Computed values

Compound & Space group & Functional & Remark & Energy of mixing from SiGe and SiC in the F-43m structure [meV/atom] \\
\hline
Si2GeC & P-4m2 & WC & doubtful: it includes the strain energy of another functional's geometry & 401.4 \\